Calculated properties

- hexasodium disilicate (P2/c), (001)-plane biaxial strain: +2%, cell clamped out of plane: DFT (PBEsol) average electron effective mass 0.46 m_0
- Ti5Mg3 intermetallic (Cmmm): HSE06 hybrid DFT calculated band gap 0.00 eV
- Zr2CrTi2Mn intermetallic (Cmcm): MN15-L density of states within about 0.4 eV of the Fermi energy 0.985 states/eV per atom
- YZrNO2 (I2_12_12_1), P = 4 GPa: SCAN+rVV10 calculated band gap 2.71 eV
- manganese cobalt silicide (Mn2Co3Si) (P6_3/mmc), keeping the Ti2Co3Si lattice: r2SCAN meta-GGA density of states within about 0.4 eV of the Fermi energy 0.772 states/eV per atom, spin polarization ratio near the Fermi energy -50.38 %, GH 72.64 GPa, VRH Young's modulus 189.4 GPa, single-crystal elastic constant C11 272.3 GPa, single-crystal elastic constant C12 114.5 GPa
- Mo2S2SeTe (P21/m): DFT (PBEsol) cell volume per atom 21.0 Å³/atom
- In2Sb4O8BrCl (I4/mmm): HSE06 hybrid DFT average electron effective mass 0.27 m_0
- cobalt niobium oxide (CoNbO3) (R-3): WC (remark: not the ground state) calculated band gap 0.00 eV